Calculated properties

Crystal & Symmetry & Functional & Result \\
\hline
Y$_8$PtSe$_4$S$_3$ & R-3m & HSE & calculated band gap with spin-orbit coupling 0.00 eV \\
TlGdZnSe3 & Cmcm & r2SCAN+rVV10 & electrons per atom (filled shells, Zn 3d) 10; band centre from the valence band top (filled shells, Zn 3d) -6.74 eV; electrons per atom (filled shells, Se 4p) 4.7; band centre from the valence band top (filled shells, Se 4p) -2.08 eV \\
Y$_3$MgAlS$_7$ & P6$_3$ & r²SCAN & nearest neighbours (Al–S) 2.24 Å; nearest neighbours (Mg–S) 2.52 Å; nearest neighbours (Y–S) 2.75 Å \\
Pd$_8$AlSb$_2$ & Immm & r²SCAN & mean Bader charge (Pd) -0.38 e; mean Bader charge (Al) 1.79 e; mean Bader charge (Sb) 0.62 e \\